Computed values

BC8 germanium, at 4 GPa
functional: PBEsol
lowest optical phonon at the zone centre (negative if imaginary): 65.98 cm⁻¹